Computed values

Within HSE06 on r2SCAN geometries, an In atom (bonded to 6 O; 3.14 Å from the defect) at interstitial H (charge -1; as a hydroxyl; nearest metals In at 2.4 Å, In at 2.5 Å, In at 2.6 Å, In at 2.9 Å and In at 3.1 Å) in amorphous indium gallium zinc oxide with an atomic ratio of In:Ga:Zn = 10:1:1 (remark: such values missed their lab check, which had only other elements; a learned potential made the glass; it may ionize in a larger cell; metals trap two of the electrons, and in HSE06 such forms are almost never as stable as charge +1) is found to have a nuclear quadrupole interaction constant C_Q(¹¹⁵In) of -128 MHz.
Within scalar-relativistic r2SCAN, a free pair of neutral krypton and mercury atoms (lowest-energy electronic solution found, interaction potential in units of the bare nucleus–nucleus Coulomb energy) (remark: not checked against measurements) is found to have a screening function at an interatomic distance of 0.8 Å of 0.0125, a screening function at an interatomic distance of 0.9 Å of 0.00872, a screening function at an interatomic distance of 1 Å of 0.00609, a screening function at an interatomic distance of 1.1 Å of 0.00430, a screening function at an interatomic distance of 1.2 Å of 0.00309 and a screening function at an interatomic distance of 1.3 Å of 0.00224.
Within scalar-relativistic r2SCAN, an isolated pair of neutral Sc and Rb atoms (lowest electronic state found, head-on collision, by centre-of-mass energy) (remark: not checked against measurements) is found to have a r_min at 1000 eV of 0.555 angstrom and a r_min at 3000 eV of 0.3831 angstrom.
Within r2SCAN+rVV10, lanthanum and tantalum co-doped tetragonal-phase Hf0.5Zr0.5O2 (P42/nmc), at 6.25% and 6.25% of cation sites, respectively (polar-phase (001) in-plane lattice, ε∥ = -2%, this phase in its lowest-energy epitaxial orientation, single quasirandom Hf14Zr14La2Ta2O64 supercell) is found to have a cell volume normalised by the number of cation sites of 33.65 Å³ and a half the trace of the in-plane stress tensor (tensile positive) of -3.6 GPa.
The reaction O-H* + Zr(NMe2)4 → O-Zr(NMe2)3* + HNMe2 (first ligand exchange) on hydroxylated monoclinic HfO2(-111), with 2.3 terminal OH and 2.3 bridging OH per nm² (1.31 nm² cell) was studied in r2SCAN+rVV10 (remark: not checked against measurements), where its reactant adsorption energy (negative if bound) equals -3.22 eV, its energy change on going from the separated reactants to the separated products equals -3.56 eV and its energy of reaction from isolated reactants to adsorbed products, before any product desorbs equals -3.52 eV.
gaseous [AlF3]2 (name: aluminium trifluoride dimer) was studied in ωB97M-V//ωB97X-D3(BJ), where its contribution of aluminum 3s atomic orbitals to the molecular orbital holding the excess electron in the rearranged anion equals 48 %, its contribution of aluminum 3p atomic orbitals to the molecular orbital holding the excess electron in the rearranged anion equals 29 %, its contribution of fluorine 2p atomic orbitals to the molecular orbital holding the excess electron in the rearranged anion equals 13 %, its fraction of the rearranged anion's excess-electron orbital lying outside the occupied free-atom shells equals 8 % and its root-mean-square radius of the orbital occupied by the excess electron in the rearranged anion equals 1.7 angstrom.
Within r2SCAN + Boltzmann transport with a constant mean free path, cubic CuNi2Sn [Fm-3m] (at the r2SCAN equilibrium geometry) (remark: not checked against measurements; the lattice has imaginary phonons at 295 K in one or more functionals) is found to have a three-axis average of the transverse orbital MR at a field-mean free path product of 100 T nm of 0.60 %, a three-axis average of the transverse orbital MR at a field-mean free path product of 1000 T nm of 16 %, a longitudinal orbital magnetoresistance Δρ/ρ at Bℓ = 100 T nm, averaged over three axes of 0.14 % and a longitudinal orbital magnetoresistance Δρ/ρ at Bℓ = 1000 T nm, averaged over three axes of 4.7 %.
One CH4 molecule in amorphous SiBCN with 8% H (modelled as Si28B24N54C8H10) (at one cell's bottleneck, in a ring of 8 Si, 3 B and 11 N atoms, centred 1.61 Å from the nearest atom of the undisturbed glass, closest contact H to H 1.89 Å) was studied in transition-state theory on r2SCAN+rVV10 (remark: not checked against measurements; the glass is a bond-switching model; for the intact gas, which may also react with the glass; uncertain by an order of magnitude or more; a real film may be far more permeable), where its log10 permeability coefficient (mol m⁻¹ s⁻¹ Pa⁻¹) for that cell at 200 °C, dilute gas equals -37.8 and its log10 permeability coefficient (mol m⁻¹ s⁻¹ Pa⁻¹) for that cell at 400 °C, dilute gas equals -31.1.
Within HSE06, a Si dangling bond (backed by three Si, a model of the Pb1 centre) near the interface of SiO2/Si(001) (0.6 Å into the Si from interface 2, total charge 0, reaction: Si• + H2 → Si-H + H) (remark: one path at one site in one model; this method missed its lab check) is found to have a barrier for the forward reaction of 1.04 eV.
Within RPBE, the H_i–N_Ge complex in Ge (at the measured lattice, charge 0, C3v symmetry, local vibrational mode: the 3rd highest of 4) is found to have a harmonic frequency calculated in the 64-atom host supercell with one k-point of 420 1/cm.
A freestanding [111]-oriented nanowire, 0.98 nm in diameter, of cubic Ta [Im-3m] (12 atoms per period) was studied in PBEsol on rescaled r2SCAN geometries (remark: functionals differ widely on its moments), where its density of states at the Fermi level equals 1.51 states/(eV atom).
C-doped Σ13 (431)[-111] symmetric tilt grain boundary in bcc Mo (one solute per 1.01 nm² of boundary area) was studied in r²SCAN (remark: not checked against measurements), where its interstitial-solute surface segregation energy, bulk Mo reference, as-cleaved solute position (negative for favorable segregation) equals -1.53 eV.
Within PBE0-D3(BJ), the gas-phase reaction ZnMe(OtBu) → ZnMe(OH) + Me2C=CH2 (remark: not checked against measurements) is found to have a single-step enthalpy barrier at 298 K of 244.7 kJ mol⁻¹ and an entropy of activation at 298 K and 1 bar (one step) of 8 J/(mol K).
Within r2SCAN+rVV10, CHF3 adsorbed on Si0.5Ge0.5(100)-(2×1), with one Cl on each dimer atom (coverage 0.82 per nm², intact) (remark: one random arrangement of the alloy) is found to have a surface deformation energy of 0.00 eV, an adsorbate strain energy (distortion/interaction analysis) of 0.00 eV, an adsorbate-surface interaction energy E_int at the adsorbed geometry of -0.20 eV, an E_ads,nl (nonlocal dispersion part of the adsorption energy) of -0.12 eV, a change in zero-point energy upon adsorption of 0.02 eV and a highest normal-mode wavenumber of the adsorbate in the harmonic approximation of 3110 1/cm.
The etch reaction 1/2 Sc2O3(s) + 3 HCOOH(g) → Sc(HCOO)3(g) + 1.5 H2O(g) of bulk Sc2O3 [Ia-3] was studied in HSE06-D3(BJ)//r2SCAN+rVV10 (remark: only r2SCAN+rVV10 has a lab check's verdict), where its overall reaction energy, normalised to the number of atoms removed equals 1.02 eV.
an O vacancy with added 2 H near the interface of amorphous Al2O3 on amorphous InGaZn4O7 (0.2 Å into the amorphous Al2O3 from interface 1) was studied in r²SCAN (remark: one site in one model; a nearby site is lower; a lower state of another sort isn't counted; a lower structure may be missing; its depth differs with its charge; not checked against measurements), where its H binding energy, positive when bound, referenced to 2 separate H_i 6.9 Å into a-InGaZn4O7, EF at mid-gap of a-InGaZn4O7 equals -2.08 eV and its binding energy relative to 2 separated H interstitials 6.9 Å deep in amorphous InGaZn4O7 (positive for binding), with the Fermi level at the a-InGaZn4O7 CBM equals -0.76 eV.
Within HSE06, Ru_B in hexagonal BN is found to have a maximum stable charge state, q_max of 1 e.
An O atom (bonded to 1 In and 2 Ga; 3.55 Å from the defect) at interstitial H (charge -1; as a hydroxyl; nearest metals Zn at 2.4 Å, Zn at 2.5 Å, Ga at 2.8 Å, Ga at 2.9 Å and Zn at 2.9 Å) in amorphous indium gallium zinc oxide with an atomic ratio of In:Ga:Zn = 1:3:6 was studied in r²SCAN (remark: such values missed their lab check; a learned potential made the glass; it may ionize in a larger cell; metals trap two of the electrons, and in HSE06 such forms are almost never as stable as charge +1), where its ¹⁷O quadrupolar coupling constant C_Q equals 6.27 MHz and its ηQ equals 0.04.
Al(CH3)2* + WCl5* → Al(CH3)2Cl* + WCl4* on W(110) was studied in r2SCAN+rVV10//rev-vdW-DF2 (remark: the same calculation in rev-vdW-DF2 missed its lab check; close to its periodic image, so may depend on the cell's size; only an estimate, as no saddle converged; further bonds break past the saddle), where its reaction barrier referenced to the separately adsorbed reactants equals 0.14 eV.
the electron-induced ion-pair dissociation of gaseous CoCl(CO)2 into CO⁺ and CoCl(CO)⁻ was studied in PBE0-D3(BJ)//ωB97X-D3(BJ) (remark: not checked against measurements), where its thermodynamic threshold (T = 0 K) equals 13.32 eV.
Within DD-PBE0 on HSE06 geometries, P on Si's site next to interstitial H in 4H-SiC [P63mc] (4H polytype, charge +1, spin 1/2, on the hexagonal site of Si, about C3v symmetry, nucleus: H with 1 C at 1.09 Å and 1 P at 1.75 Å, part of the defect, 1.75 Å from the atom with the most spin) (remark: this charge is never the stable one) is found to have an A_iso(¹H) of -9.70 MHz, a ¹H anisotropic hyperfine constant b (A∥ = a + 2b) of 13.3 MHz and a Voronoi atomic spin population ρ of 0.040 electrons.
Within r2SCAN+rVV10//rev-vdW-DF2, *CHC(O)CHCC(C)CC → *CCC(C)CCHC(C)O + *H over Ru(10-11) (remark: the same calculation in rev-vdW-DF2 missed its lab check) is found to have a transition-state energy relative to the adsorbed reactant of 0.71 eV.
A surface N atom (bonded to 2 H and Si, and to Mg of the adsorbate; donating an H bond to N; 0.1 Å above the adsorbate-free surface's top heavy atom) beside intact adsorbed MgCp2 on β-Si3N4(0001) with 6.0 NH2 and 6.0 NH per nm² (coverage 0.67 per nm²) was studied in r2SCAN ΔSCF on r2SCAN+rVV10 geometries (remark: its lab check passed, but had no case like this; partly dissociated, with a bond stretched by over 18%), where its N 1s binding energy (referenced to the vacuum level of the adsorbate-free surface, calibrated to one measured line) equals 402.47 eV, its N 1s BE shift from the substrate signal equals 2.05 eV, its N 1s initial-state shift vs. the substrate line equals 1.42 eV and its final-state contribution to the N 1s core-level shift relative to the substrate peak equals 0.63 eV.
H2O adsorbed on Si(111), with one Cl on each top Si atom (coverage 0.87 per nm², intact) was studied in HSE06-D3//r2SCAN+rVV10 (remark: not checked against measurements), where its E_slab+ads − E_slab − E_ads,free equals -0.12 eV.
Within r2SCAN-D4//ωB97X-D3(BJ), gaseous IrF3Cl (name: chlorotrifluoroiridium) (remark: not checked against measurements) is found to have a first vertical ionization energy of 11.47 eV, a vertical first electron affinity of 3.67 eV, an EA_adiab of 3.91 eV and a vertical photodetachment energy of the anion of 4.11 eV.
orthorhombic Ge4La3Pd4 [Immm] (r2SCAN-relaxed structure, a < b < c) was studied in PBEsol + Boltzmann transport with a constant mean free path (remark: not checked against measurements), where its three-axis average of the transverse orbital MR at a field-mean free path product of 100 T nm equals 2.9 %, its three-axis average of the transverse orbital MR at a field-mean free path product of 1000 T nm equals 66 %, its longitudinal orbital magnetoresistance Δρ/ρ at Bℓ = 100 T nm, averaged over three axes equals 1.1 % and its longitudinal orbital magnetoresistance Δρ/ρ at Bℓ = 1000 T nm, averaged over three axes equals 16 %.
Within r2SCAN+rVV10, an inhibitor layer of butanal (bound by butanal → C4H7O* + ½ H2) on bare Pt(111) (1.67 nm² cell) (remark: this method missed its lab check on layers' densities and losses) is found to have a saturation coverage, until sites run out or further molecules gain over 0.9 eV less than the first of 5.4 molecules per nm².
Within ωB97X-D3(BJ), the gas-phase reaction between WO2Cl2 and NH3 yielding the addition product WO(NH2)(OH)Cl2 is found to have a q_Hirshfeld(W) in the product of 0.77 e.
An inhibitor layer of ethanol (bound by EtOH + OH* → C2H5O* + H2O) on hydroxylated monoclinic ZrO2(-111), with 4.5 bridging OH per nm² (1.33 nm² cell) was studied in r2SCAN+rVV10 (remark: this method missed its lab check on layers' densities and losses), where its ΔE per molecule added, θ = 0 → 0.8 nm⁻² equals -0.20 eV, its ΔE per molecule added, θ = 0.8 → 1.5 nm⁻² equals -0.20 eV, its ΔE per molecule added, θ = 1.5 → 2.3 nm⁻² equals -0.16 eV, its ΔE per molecule added, θ = 2.3 → 3 nm⁻² equals -0.23 eV, its ΔE per molecule added, θ = 3 → 3.8 nm⁻² equals -0.15 eV and its ΔE per molecule added, θ = 3.8 → 4.5 nm⁻² equals -0.15 eV.
Within r2SCAN-D4/SMD//B3LYP-D4, aqueous-phase rupture of the Ge–O linkage in Ge(OH)3-OSiH3, a cluster mimicking the oxide on SiGe, by HF in the presence of H3O⁺ (microsolvated by 3 additional H2O, c(preassociated etchant) = 1 mol/L, associative path) (remark: this method missed its lab check; the change with temperature is unreliable) is found to have a log10 of the Eyring rate constant per bond (s⁻¹) at 80 °C and 1 M preassociated etchant of 6.1.
the aqueous [As(C4H3O6)(OH)3]⁻ ion (octahedral, singlet, ligand bound by 2 alcohol O and 1 carboxyl O, protonated at carboxyl O; ligand, in any protonation state: L-tartrate) was studied in B3LYP-D4/C-PCM with 12 explicit outer waters, where its mean bond length from As to the ligand's alcohol O equals 1.891 Å, its average As–O bond distance for coordinated carboxy groups equals 1.991 angstrom, its mean bond length ⟨As–OH⟩ equals 1.803 angstrom, its H-bond count with outer waters (solute as donor) equals 3 and its number of solute–outer water hydrogen bonds with the solute as acceptor equals 7.
Diethyl sulfide adsorbed on a-SiO2 with a surface OH coverage of 4.1 per nm² (cell footprint 1.45 nm²) was studied in ωB97M-V//r2SCAN+rVV10 (remark: not checked against measurements; one patch of a glass that a learned potential made; the slab has a lower form), where its non-dissociative adsorption energy (negative if bound) equals -0.96 eV.